Calculations on atomic H on tetragonal-phase MoSi<sub>2</sub>(112), Si termination, precovered by 7.3 H per nm² (1.65 nm² cell) with rev-vdW-DF2 yield a net QTAIM charge on the adsorbate of -0.32 e, an adsorption-induced work function shift Δφ of 0.03 eV and a top harmonic vibrational frequency of the adsorbed species of 1732 cm^-1.

With rev-vdW-DF2, we obtain for CH<sub>3</sub>CH(CH<sub>3</sub>)OH on Cp-precovered Ru(0001) (1.9 Cp/nm²) (1.59 nm² cell) a net QTAIM charge on the adsorbate of -0.04 e, an adsorption-induced work function shift Δφ of -0.31 eV and a top harmonic vibrational frequency of the adsorbed species of 3322 cm^-1.